Simulation summary

At the PBEsol ΔSCF on r²SCAN geometries level, the (Hf_{Al} + N_{i}) complex in AlN (charge -2, atom: Al with 5 N at 1.94 to 2.02 Å, 1.9 Å from the defect) (remark: such values missed their lab check, which had only other elements) shows an Al 2p XPS chemical shift relative to the defect-free host of -1.25 eV.